First-principles data

KGaPb2 (space group P4/mmm) was studied in r2SCAN+rVV10, where its volume equals 33.0 Å³ per atom. Within r2SCAN with independent particles and LDA's gap, Ca2ZnH6 (space group Fm-3m) (gap: own, wavelength: 589, thickness: 500) is found to have an electronic permittivity by independent particles of 6.93. Within r²SCAN, NaLiAg2O2 (space group Ibam) is found to have a net magnetic moment of 0.00 μB per atom. Within PBEsol, SrAuZn (space group P-6m2) is found to have a volume of 24.2 Å³ per atom.